Simulation summary

When MoIrCuAl6 (I4mm, #107) is calculated with LDA, the density of states within about 0.2 eV of the Fermi level is 0.407 states/eV per atom.
We ran r²SCAN on TlBS3 (010) (P2_1/c, #14) (t_film = 5.9 Å) and found that its mean distance to the nearest neighbour is 2.147 Å, its distance between the film's outermost nuclei is 3.692 Å and its shortest distance between two atoms is 1.904 Å.
When a sheet of MoSeTe (R3m) (3 layers) is calculated with PBE+rVV10L, the calculated smallest direct gap is 0.503 eV.
We ran PBE+D3(BJ) on ordered Hf0.75Ti0.25Se2 (C2/m, #12) and found that its density of states within about 0.4 eV of the Fermi level is 0.192 states/eV per atom.